clean Mo(110), H2 adsorbed on a full inhibitor layer of diethyl sulfide (bound by Et2S → C2H5S* + C2H5*; 2.6 per nm²), 1.54 nm² cell, gas at 10 Pa / transition-state theory on rev-vdW-DF2//r2SCAN+rVV10 (remark: r2SCAN+rVV10 missed its lab check on layers' densities and losses; the reference surface relaxed to a lower form) / log10 of the equilibrium fractional coverage by the intact molecule, ignoring reactions (250 °C) -6.7
bare TiN(100), tricarbonyl(2,3-dimethylbutadiene)ruthenium adsorbed, 1.16 nm² cell, gas at 10 Pa / transition-state theory on optB88-vdW//r2SCAN+rVV10 (remark: not checked against measurements) / log10 of the equilibrium fractional coverage by the intact molecule, ignoring reactions (250 °C) -2.0
clean W(110), (dimethylamino)dimethyl(octyl)silane adsorbed, 1.48 nm² cell, gas at 10 Pa / transition-state theory on optB88-vdW//r2SCAN+rVV10 (remark: not checked against measurements; crowded by its periodic images) / log10 of the equilibrium fractional coverage by the intact molecule, ignoring reactions (250 °C) 0.0
a-SiO<sub>2</sub> with a surface OH coverage of 4.1 per nm², Mo(CO)6 adsorbed on a full inhibitor layer of (dimethylamino)trimethylsilane (bound by SiMe3(NMe2) + H* → SiC3H9* + C2H7N; 2.8 per nm²), 1.45 nm² cell, gas at 10 Pa / transition-state theory on ωB97M-V//r2SCAN+rVV10 (remark: not checked against measurements; one patch of a glass that a learned potential made; the slab has a lower form; with estimated vibrations) / log10 of the equilibrium fractional coverage by the intact molecule, ignoring reactions (250 °C) -7.6
a-HfO<sub>2</sub> with a surface OH coverage of 6.7 per nm², tetrakis(ethylmethylamido)hafnium adsorbed on a full inhibitor layer of (dimethylamino)trimethylsilane (bound by SiMe3(NMe2) + H* → SiC3H9* + C2H7N; 2.5 per nm²), less one molecule per cell,, 1.19 nm² cell, gas at 10 Pa / transition-state theory on ωB97M-V//r2SCAN+rVV10 (remark: not checked against measurements; crowded by its periodic images; one patch of a glass that a learned potential made; with estimated vibrations) / log10 of the equilibrium fractional coverage by the intact molecule, ignoring reactions (250 °C) -4.0
a-Si<sub>3</sub>N<sub>4</sub> with 4.3 NH<sub>2</sub>/nm² and 4.3 NH/nm², MoO2Cl2 adsorbed on a full inhibitor layer of pinacolborane (bound by HBpin + H* → BC6H12O2* + H2; 1.7 per nm²), 1.16 nm² cell, gas at 10 Pa / transition-state theory on r2SCAN+rVV10 (remark: not checked against measurements; one patch of a glass that a learned potential made; the slab has a lower form; with estimated vibrations) / log10 of the equilibrium fractional coverage by the intact molecule, ignoring reactions (400 °C) -7.6
Al<sub>2</sub>O<sub>3</sub> (amorphous, 7.2 surface F per nm²), tricarbonyl(trimethylenemethane)ruthenium adsorbed, 1.11 nm² cell, gas at 10 Pa / transition-state theory on ωB97M-V//r2SCAN+rVV10 (remark: not checked against measurements; one patch of a glass that a learned potential made; the slab has a lower form) / log10 of the equilibrium fractional coverage by the intact molecule, ignoring reactions (250 °C) -4.6
clean Cu(111), tetrakis(dimethylamido)hafnium adsorbed on a full inhibitor layer of 3-hexyne (bound by hexyne → C6H9* + ½ H2; 2.7 per nm²), less one molecule per cell,, 1.48 nm² cell, gas at 10 Pa / transition-state theory on r2SCAN+rVV10 (remark: not checked against measurements; with estimated vibrations) / log10 of the equilibrium fractional coverage by the intact molecule, ignoring reactions (250 °C) -7.2